First-principles data

Compound	Case	Method	Remark	r(Cl-Al) at the TS, bond formed [angstrom]	r(Si-F) at the TS, bond formed [angstrom]	r(Si-Cl) at the TS, bond broken [angstrom]	r(F-Al) at the TS, bond broken [angstrom]	Lower bound for the TS imaginary mode (magnitude) [cm-1]
fluorinated α-Al2O3(0001), with 10.2 F per nm²	ligand transfer F* + SiCl3(CH3) → Cl* + SiFCl2(CH3), which hands Cl to a top Al atom (originally bonded to 2 O and 2 F), 1.37 nm² cell	r2SCAN+rVV10	the starting site has a lower form	2.21	1.91	2.53	1.77	99